tetragonal AuCo₂V₂ (space group P4/mbm); r²SCAN; resistivity × MFP, worst axis 20.7 ×10⁻¹⁶ Ω m²
orthorhombic LuSI (space group Pmmn); r2SCAN+rVV10; mean atomic volume 32.1 Å³ per atom
Ba2PdZn3Ga4 (space group P-4m2); r²SCAN; unscreened intraband plasma energy 4.52 eV; minimum unscreened ħω_p over polarizations 3.14 eV; lowest plasmon energy 10.98 eV; LSPR quality factor −ε′/ε″ (λ = 633 nm) 0.53; solar absorptance αs (opaque) 37 %; daylight transmission at 10 nm thickness 29 %
monoclinic Sr₆Se₅S (space group C2/m); r2SCAN with spin–orbit coupling; r2SCAN gap with SOC 2.55 eV
Zr6Os7Ga16 (space group Fm-3m); r²SCAN; Bader volume averaged over Zr sites 15.3 Å3; Bader volume averaged over Os sites 21.6 Å3; Bader volume averaged over Ga sites 14.3 Å3
tetragonal RhNiSrSi₂ (space group I4̄m2); r²SCAN; resistivity × MFP, worst axis 15.3 ×10⁻¹⁶ Ω m²; transport spin polarization 22 %
orthorhombic ZnRh₂CaSr (space group Imm2); r²SCAN; Im ε_inter at ħω = 3 eV 11; Im ε_inter at ħω = 5 eV 3.6
CuMnV4O12 (space group C2); r2SCAN+U; principal component of the electric field gradient at the copper site -19.0 ×10²¹ V/m²; ηQ(Cu) 0.06; absolute value of eQV_zz/h at the copper nucleus 101 MHz; highest-frequency Cu NQR line 50.6 MHz; principal component of the electric field gradient at the manganese site 5.51 ×10²¹ V/m²; ηQ(Mn) 0.25
tetragonal PdOsTi₂Sb₂ (space group I4̄2d); r2SCAN shifted to the HSE06 gap; RI at 589 nm (polarization ⊥ c) 5.39; refractive index along the c axis at 589 nm 5.93
anti-ThCr2Si2-type BiDy₂O₂; r²SCAN; 11 component of the elastic stiffness tensor in Voigt notation 150 GPa; 12 component of the elastic stiffness tensor in Voigt notation 73.8 GPa; 13 component of the elastic stiffness tensor in Voigt notation 37.3 GPa; 33 component of the elastic stiffness tensor in Voigt notation 122 GPa; 44 component of the elastic stiffness tensor in Voigt notation 23.9 GPa; 66 component of the elastic stiffness tensor in Voigt notation 63.4 GPa
monoclinic UCr₂Rb₂S₆ (space group C2/m); r2SCAN+rVV10; computed Eg 0.31 eV
LiCuSe (space group Pnma); r²SCAN; mean Bader effective charge QB of Li 0.89 e; mean Bader effective charge QB of Cu 0.26 e; mean Bader effective charge QB of Se -1.16 e